Task: estimate the SevenNet-0+D3(BJ) (machine-learned potential) result for Sn at the Ti position (site 2 of 3) in HfTi₃O₈ (space group #3) (site fraction 1/6).
Answer: substitution energy 4.03 eV